GGA-PBEsol predicts that PdPtNi2 (space group No. 65) (lattice parameters set to FePtNi2 values) has a density of states N(E) averaged over approximately EF ± 0.2 eV of 1.537 states/eV per atom, an average vF of 2.664 10⁵ m/s, a spin polarization near EF of -53.05 %, a maximum local spin moment of 0.650 Bohr magnetons, a Drude ħω_p (rms average over x, y and z) of 6.717 eV and a ρ × λ (directional average) of 4.747 10⁻¹⁶ Ω m².
r²SCAN gives LaZrGa2Pb2 (space group No. 38) a density of states N(E) averaged over approximately EF ± 0.2 eV of 0.578 states/eV per atom.
r²SCAN predicts that AuAlSn2 (space group No. 164) has a density of states N(E) averaged over approximately EF ± 0.2 eV of 0.355 states/eV per atom and an average vF of 7.650 10⁵ m/s.
GGA-PBE gives ZrHfN2 (space group No. 59) ([010] axis strained uniaxially by -0.75%) a density of states N(E) averaged over approximately EF ± 0.2 eV of 0.267 states/eV per atom, a strain-induced change in total energy of 1.062 meV per atom and a uniaxial stress σ (positive in tension) of -3.713 GPa.
RPBE gives TaNbN2 (space group No. 187) a density of states N(E) averaged over approximately EF ± 0.2 eV of 0.061 states/eV per atom.
vdW-DF-cx predicts that Pd2GeSi (space group No. 31) (+2% (100) biaxial strain, out-of-plane dimension fixed) has a density of states N(E) averaged over approximately EF ± 0.2 eV of 0.266 states/eV per atom.
PBE+SOC gives L12 AuAg3 (space group Pm-3m) (on the lattice of MgAg3) a density of states N(E) averaged over approximately EF ± 0.2 eV of 0.278 states/eV per atom.
LDA (VWN) predicts that L10 FeNi (biaxial ε∥ = -1%, (001) plane) has a density of states N(E) averaged over approximately EF ± 0.2 eV of 0.713 states/eV per atom, an average vF of 4.167 10⁵ m/s, a spin polarization near EF of -15.79 % and a maximum local spin moment of 2.424 Bohr magnetons. In the lab, unstrained Fe0.5Ni0.5 (alloy, Fm-3m) shows an ordered moment of 2.54 μB (single crystal, for Fe, 300 K, disordered, neutron scattering).
MS2 gives SrTi2SnS6 (space group P4/mmm) a density of states N(E) averaged over approximately EF ± 0.2 eV of 0.199 states/eV per atom.
revPBE gives marcasite-type cobalt diantimonide a density of states N(E) averaged over approximately EF ± 0.2 eV of 0.304 states/eV per atom.
WC predicts that MoPd2NiGe2 (space group P-4m2) has a density of states N(E) averaged over approximately EF ± 0.2 eV of 1.027 states/eV per atom.
DFT-LDA predicts that metallic silver (space group No. 166) (external pressure of 2 GPa) has a density of states N(E) averaged over approximately EF ± 0.2 eV of 0.282 states/eV per atom and an average vF of 12.88 10⁵ m/s.
WC gives Ir3Pb2Se2 (space group No. 166) a density of states N(E) averaged over approximately EF ± 0.2 eV of 0.318 states/eV per atom.
revPBE gives TiVCo2 (space group No. 25) (biaxial ε∥ = +2.4%, (001) plane) a density of states N(E) averaged over approximately EF ± 0.2 eV of 1.445 states/eV per atom and an average vF of 2.221 10⁵ m/s.
GGA-PBEsol predicts that Sr2TiFeO6 (space group No. 123) (lattice parameters set to Sr2RuFeO6 values) has a density of states N(E) averaged over approximately EF ± 0.2 eV of 0.189 states/eV per atom, a spin polarization near EF of -48.66 % and a maximum local spin moment of 2.586 Bohr magnetons.
GGA-PBEsol gives Sn3C2Ge (space group No. 44) a density of states N(E) averaged over approximately EF ± 0.2 eV of 0.102 states/eV per atom.
GGA-PBE gives a 2D form of HfSnTe2Se2 a density of states N(E) averaged over approximately EF ± 0.2 eV of 0.259 states/eV per atom.
WC gives cubic perovskite PbVO3 a density of states N(E) averaged over approximately EF ± 0.2 eV of 0.381 states/eV per atom.
LAK gives Ta2VTiSi4 (space group No. 25) a density of states N(E) averaged over approximately EF ± 0.2 eV of 0.379 states/eV per atom.
r²SCAN predicts that PdNi (space group No. 164) (biaxial ε∥ = -3%, (0001) plane) has a density of states N(E) averaged over approximately EF ± 0.2 eV of 1.507 states/eV per atom, an average vF of 2.679 10⁵ m/s, a spin polarization near EF of -73.17 % and a maximum local spin moment of 0.888 Bohr magnetons.
PBE+SOC gives barium silicide (space group No. 164) (lattice parameters set to CaSi2 values) a density of states N(E) averaged over approximately EF ± 0.2 eV of 0.381 states/eV per atom.
PBE+SOC predicts that CoTiNi2Ge4 (space group No. 6) (+3% (100) biaxial strain, out-of-plane dimension fixed) has a density of states N(E) averaged over approximately EF ± 0.2 eV of 0.536 states/eV per atom.
GGA-PBE predicts that HfZrCN (space group No. 160) (biaxial ε∥ = -2.4%, (10-10) plane) has a density of states N(E) averaged over approximately EF ± 0.2 eV of 0.235 states/eV per atom and an average vF of 8.706 10⁵ m/s.
GGA-PBE gives LiRu3Si2 (space group No. 191) a density of states N(E) averaged over approximately EF ± 0.2 eV of 1.047 states/eV per atom, a spin polarization near EF of 4.91 % and a maximum local spin moment of 0.361 Bohr magnetons.
GGA-PBEsol predicts that a 2D form of GaSbTe3 has a density of states N(E) averaged over approximately EF ± 0.2 eV of 0.360 states/eV per atom.
GGA-PBE predicts that NbVC (space group No. 156) has a density of states N(E) averaged over approximately EF ± 0.2 eV of 0.574 states/eV per atom and an average vF of 2.359 10⁵ m/s.
GGA-PBEsol predicts that FeCoPt (space group No. 44) ([010] axis strained uniaxially by -1%) has a density of states N(E) averaged over approximately EF ± 0.2 eV of 1.119 states/eV per atom, an average vF of 2.706 10⁵ m/s, a spin polarization near EF of -61.55 %, a maximum local spin moment of 2.702 Bohr magnetons, a strain-induced change in total energy of 0.395 meV per atom and a uniaxial stress σ (positive in tension) of -1.053 GPa.
MS2 predicts that BaCd2Sb2 (space group No. 164) (remark: doubtful) has a density of states N(E) averaged over approximately EF ± 0.2 eV of 0.034 states/eV per atom.
DFT-LDA gives Sb2POBr (space group P4/nmm) a density of states N(E) averaged over approximately EF ± 0.2 eV of 0.177 states/eV per atom.
optB88-vdW predicts that Nb2CS (space group Pmc21) (at 4.5 GPa) has a density of states N(E) averaged over approximately EF ± 0.2 eV of 0.289 states/eV per atom.
r²SCAN gives WNbCo6 (space group No. 123) (+3.6% (001) biaxial strain, out-of-plane dimension fixed) (remark: doubtful: the k-mesh, or the interpolation on it, may be too coarse) a density of states N(E) averaged over approximately EF ± 0.2 eV of 0.952 states/eV per atom.
RPBE gives RuFe2Ni (space group No. 123) a density of states N(E) averaged over approximately EF ± 0.2 eV of 1.218 states/eV per atom, an average vF of 2.275 10⁵ m/s, a spin polarization near EF of -11.64 % and a maximum local spin moment of 2.315 Bohr magnetons.